Computed values

Within rev-vdW-DF2, As2CaHf [#166] (remark: without LO-TO splitting) is found to have a maximum zone-center phonon frequency (no LO-TO splitting) of 220 1/cm.